Simulation summary

crystal	symmetry	system	experimental value	theory	result
CuNdSb2	P4/nmm, No. 129	-	-	r2SCAN meta-GGA	volumetric mass density 7.77 g/cm³; energy relative to competing phases -6 meV/atom; N(E_F) 0.29 per eV per atom
CuAlTe2	I-42d	-	density = 5.5 g/cm³ (chalcopyrite)	r2SCAN+rVV10	volumetric mass density 5.30 g/cm³; energy relative to competing phases -33 meV/atom; cohesive energy 3.60 eV per atom
ZnCdSeS	P3m1, No. 156	-	-	r2SCAN+rVV10	volumetric mass density 5.07 g/cm³; cohesive energy 2.99 eV per atom
ZnLu2S4	Fd-3m, No. 227	-	-	r2SCAN+rVV10	volumetric mass density 5.83 g/cm³; energy relative to competing phases 22 meV/atom; cohesive energy 5.23 eV per atom
TaMgN2	P6_3/mmc, No. 194	no spin	-	r2SCAN meta-GGA	volumetric mass density 9.41 g/cm³; cohesive energy 6.08 eV per atom; N(E_F) 0.53 per eV per atom
Sc2Se3	R-3c	-	Sc2Se3 (Fddd): cohesive energy = 4.91 eV per atom (heats of formation); Sc2Se3 (Sc2S3 type, orthorhombic, Fddd): density = 4.55 g/cm³ (298 K)	r2SCAN meta-GGA	volumetric mass density 4.47 g/cm³; energy relative to competing phases 46 meV/atom; cohesive energy 5.05 eV per atom
Cd2Mg6SeS7	P3m1, No. 156	-	-	r2SCAN meta-GGA	volumetric mass density 2.94 g/cm³; cohesive energy 3.64 eV per atom
TiSnO4	Cmmm	-	-	r2SCAN meta-GGA	volumetric mass density 5.66 g/cm³; energy relative to competing phases 24 meV/atom
CrFeF6	R-3, No. 148	-	-	r2SCAN+U	volumetric mass density 3.82 g/cm³; energy relative to competing phases 3 meV/atom
InCa2TeO6	P2_1/c, No. 14	-	-	r2SCAN meta-GGA	volumetric mass density 5.36 g/cm³; cohesive energy 4.75 eV per atom; N(E_F) 0.19 per eV per atom
Zr3BeSiB4	P-6	-	-	r2SCAN meta-GGA	volumetric mass density 5.61 g/cm³; energy relative to competing phases 114 meV/atom; cohesive energy 6.45 eV per atom; N(E_F) 0.10 per eV per atom
Ta3YLa2O12	C2/c, No. 15	-	-	r2SCAN meta-GGA	volumetric mass density 7.63 g/cm³; energy relative to competing phases 15 meV/atom; cohesive energy 7.41 eV per atom
Ba3Hg5	P63/mcm	-	-	r2SCAN meta-GGA	volumetric mass density 8.26 g/cm³; energy relative to competing phases 151 meV/atom; cohesive energy 1.49 eV per atom; N(E_F) 0.81 per eV per atom
Zr3CrSc3MgN8	P2/m, No. 10	-	-	r2SCAN meta-GGA	volumetric mass density 5.51 g/cm³; energy relative to competing phases 54 meV/atom; cohesive energy 6.33 eV per atom; N(E_F) 0.15 per eV per atom
ThSrAsN	F-43m, No. 216	-	-	r2SCAN+rVV10	volumetric mass density 7.02 g/cm³; energy relative to competing phases 155 meV/atom; cohesive energy 5.52 eV per atom
Ca3CdO8	R-3, No. 148	-	-	r2SCAN meta-GGA	volumetric mass density 3.83 g/cm³; energy relative to competing phases 93 meV/atom; cohesive energy 4.25 eV per atom
TlBiO2	R3m	-	-	rev-vdW-DF2	volumetric mass density 10.05 g/cm³; energy relative to competing phases 95 meV/atom
Al6Sr2Ba7O18	Pnnm, No. 58	-	-	r2SCAN meta-GGA	volumetric mass density 4.80 g/cm³; energy relative to competing phases -10 meV/atom; cohesive energy 5.92 eV per atom
lutetium tritelluride (LuTe3)	Cmcm, No. 63	-	-	rev-vdW-DF2	volumetric mass density 7.94 g/cm³; energy relative to competing phases 2 meV/atom; N(E_F) 0.26 per eV per atom
Sc2PbN	P63/mmc	-	-	DFT (PBEsol)	volumetric mass density 7.57 g/cm³; energy relative to competing phases -7 meV/atom; N(E_F) 0.31 per eV per atom
Ga2GeSe	I-42d	-	-	r2SCAN+rVV10	volumetric mass density 5.15 g/cm³; energy relative to competing phases -1 meV/atom; cohesive energy 3.55 eV per atom
Nb2Co3Sn2	R3m	-	-	r2SCAN meta-GGA	volumetric mass density 9.01 g/cm³; energy relative to competing phases 105 meV/atom; cohesive energy 4.95 eV per atom; N(E_F) 0.32 per eV per atom
CuPdSe2Cl	Pnma	-	-	r2SCAN+rVV10	volumetric mass density 6.08 g/cm³; cohesive energy 3.51 eV per atom
GaInHf2Sc2N2	P3m1, No. 156	-	-	r2SCAN meta-GGA	volumetric mass density 8.44 g/cm³; energy relative to competing phases 60 meV/atom; cohesive energy 5.74 eV per atom; N(E_F) 0.22 per eV per atom
Cu2Ac2O5	Pbam, No. 55	-	-	r2SCAN+U	volumetric mass density 9.14 g/cm³; energy relative to competing phases -8 meV/atom
TlPbF3	Pm-3m	-	-	r2SCAN+rVV10	volumetric mass density 7.28 g/cm³; energy relative to competing phases 151 meV/atom; cohesive energy 3.78 eV per atom
Ca3BaNa3	P-6m2, No. 187	-	-	r2SCAN meta-GGA	volumetric mass density 1.78 g/cm³; energy relative to competing phases 47 meV/atom; cohesive energy 1.61 eV per atom; N(E_F) 0.78 per eV per atom
PbCs2Si	I4_1/a, No. 88	-	-	r2SCAN meta-GGA	volumetric mass density 4.83 g/cm³; energy relative to competing phases 10 meV/atom; cohesive energy 2.49 eV per atom
GaTi2C	R-3m, No. 166	-	-	DFT (PBEsol)	volumetric mass density 5.53 g/cm³; energy relative to competing phases 31 meV/atom; N(E_F) 0.34 per eV per atom
Sc5Si9	Amm2	-	-	DFT (PBEsol)	volumetric mass density 3.44 g/cm³; N(E_F) 0.35 per eV per atom
LiCoPd2Be14	P3m1	-	-	r2SCAN meta-GGA	volumetric mass density 4.25 g/cm³; energy relative to competing phases 15 meV/atom; cohesive energy 4.01 eV per atom; N(E_F) 0.21 per eV per atom
Ag2CdSnSe3S	Cm	-	-	r2SCAN+rVV10	volumetric mass density 5.58 g/cm³; energy relative to competing phases 18 meV/atom; cohesive energy 3.18 eV per atom